DFT results

Q: What does ωB97M-V//ωB97X-D3(BJ) give for the reactant complex of the gas-phase protolysis NiCp2 + CH3C(O)OH → Ni(CH3C(O)O)Cp + CpH (spin triplet) (remark: not checked against measurements)?
A: The relative enthalpy at 298 K (vs. separated reactants) is -18.3 kJ/mol.